Within SCAN, SnSi2O6 [#21] (cell parameters taken from Si2GeO6) is found to have a calculated min. direct gap of 3.964 eV.

BaYMn4P4 [#123] (at p = 6 GPa) was studied in DFT-r2SCAN, where its average DOS within approximately ±0.2 eV of the Fermi level equals 0.365 states/eV per atom, its DOS spin polarization near E_F equals -9.63 % and its highest spin moment of any atom equals 2.000 μ_B.

C6H12Te2 [#2] was studied in PET-MAD-S 1.6 (machine-learned potential) (remark: doubtful: it includes the strain energy of another functional's geometry), where its formation energy equals -0.01 eV/atom.

Within SG4, SrRh2SiGe [#42] (ordered Fmm2 structure) (remark: doubtful: it includes the strain energy of another functional's geometry) is found to have a formation energy of -0.88 eV/atom.